* MnGa4 [Pnnm]: r2SCAN (remark: not the ground state; doubtful: it relaxed to a cell whose proportions differ from the given one's by over 8%) net spin moment 0.75 Bohr magnetons per atom
* Cd3IrAu2 [P4/mmm]: rMS-RPBEl (remark: doubtful: it relaxed to a cell whose proportions differ from the given one's by over 8%) cell volume per atom 17.8 Å3/atom
* CdHg5Te6 [P3m1]: r2SCAN (remark: without LO-TO splitting) highest Γ-point phonon frequency 146 cm^-1
* In2Ga2N3As [Pmm2], (010) in-plane biaxial strain of +3.6%, no out-of-plane cell relaxation: r2SCAN mean nearest-neighbour distance 2.154 Å, shortest bond length from N to its first coordination sphere 2.063 Å, d_max from N to its first coordination shell 2.222 Å
* InCuOS [R-3m]: MACE-MPA-0 (machine-learned potential) c11 131.5 GPa, c12 99.11 GPa, c13 67.01 GPa, c33 142.4 GPa, c44 20.58 GPa
* Y3Au2 [Cmmm]: LDA density of states N(E) averaged over approximately EF ± 0.2 eV 1.121 states/eV per atom
* MgCd2Se3 [P63mc]: PET-MAD-S 1.6 (machine-learned potential) heat of formation -1.00 eV per atom
* Mn2RuAl3 [P4/mmm]: PBEsol lowest zone-centre optic mode frequency (negative when imaginary) 142.6 cm^-1
* HfSSe [P3m1]: PET-OMAD-S+D3(BJ) (machine-learned potential) cell volume per atom 21.3 Å3/atom
* GeSi10C [P3m1], (0001) in-plane biaxial strain of -3%, no out-of-plane cell relaxation: PBEsol lowest zone-centre optic mode frequency (negative when imaginary) 60.86 cm^-1
* HfFe4Pd [F-43m], +4.5% shear deformation between [110] and [001]: r2SCAN+rVV10 density of states N(E) averaged over approximately EF ± 0.2 eV 0.712 states/eV per atom, spin polarization near the Fermi level -65.41 %, largest local magnetic moment (spin contribution) 2.661 μB, strain energy per atom 8.194 meV atom⁻¹, shearing stress 4.376 GPa
* ordered MgSe0.25Te0.75 [I-42m], ε_biax = +0.8% in the (001) plane: LDA strain energy per atom 0.369 meV atom⁻¹, average in-plane stress (tensile positive) 0.282 GPa
* Cd5ZnTeS3Se2 [Cm]: r2SCAN hole conductivity effective mass (directional harmonic mean) 0.332 mₑ, E_mix (ref. Cd5ZnS4Se2 and Cd5ZnTe4Se2, both Cm) 24.53 meV atom⁻¹
* Ca4O3S [I-42m], at 12 GPa: HISS calculated min. direct gap 6.051 eV
* AgAuSn [I4mm]: SevenNet-0 (machine-learned potential) c11 70.62 GPa, c12 67.28 GPa, c13 68.83 GPa, c33 126.5 GPa, c44 -0.59 GPa
* ordered MgTe0.5Se0.5 [P-4m2]: HSE06 calculated band gap 2.82 eV